With PBEsol, we obtain for the (010) surface of Zn5SeTe4 (space group Cm) (4.2 Å film) a surface energy of 0.29 J/m^2. Calculations on RhLuLiSb (space group Imm2) with HSE06 yield a theoretical bandgap energy of 0.90 eV. With r²SCAN, we obtain for a Fe_Si center (site 4 of 4) in SiO2 (space group P1) (substituted fraction x = 1/8) a total spin moment m_s of the cell of 4 μB and a largest on-site spin moment of 3.088 μB. With PBEsol, we obtain for a Ni_Si center in gupeiite (Fe3Si) (substituted fraction x = 1/8) an average DOS within approximately ±0.4 eV of the Fermi level of 1.043 states/eV per atom, a spin polarization near E_F of 11.84 %, a total spin moment m_s of the cell of 39.39 μB and a largest on-site spin moment of 2.442 μB. With r²SCAN, we obtain for FeVNb2 (space group P4/mmm) an average DOS within approximately ±0.4 eV of the Fermi level of 0.841 states/eV per atom. With r2SCAN+rVV10+SOC, we obtain for a Pb_Cu center (site 1 of 2) in AlGa3Cu4O8 (space group P2/m) (substituted fraction x = 1/8) (remark: doubtful: it includes the strain energy of another functional's geometry) a substitutional energy of 1.35 eV. With LDA, we obtain for GaAl2ScO6 (space group R3) an atomic volume of 9.3 Å^3/atom. With HSE06, we obtain for a neutral Zr_Fe center (next to 4 Fe and 6 Ga) in Ga7Fe5Zr (space group Cm) (26 atoms per supercell) an average DOS within approximately ±0.4 eV of the Fermi level of 0.306 states/eV per atom, a spin polarization near E_F of -18.97 %, a total spin moment m_s of the cell of 20.55 μB and a largest on-site spin moment of 2.906 μB. With HSE06@PBE, we obtain for Bi2Sb2S2Te3Se (space group Cm) a theoretical bandgap energy of 0.86 eV. With MACE-MPA-0 (machine-learned potential), we obtain for a neutral N interstitial in HfCo4Ag (space group F-43m) (24-atom cell, from the pure elements) a ΔE_f of 0.33 eV. With MACE-MPA-0 (machine-learned potential), we obtain for a neutral Ta_i center in Mo2Ta2Se5Te3 (space group P3m1) (relative to the pure elements, supercell of 36 atoms) (remark: doubtful: it includes the strain energy of another functional's geometry) a ΔE_f of 2.15 eV. Calculations on a (11-20)-oriented surface of Pd2ZrBaSb2 (space group P-3m1) (9.1 Å thick film) with r²SCAN yield an EA of 3.50 eV.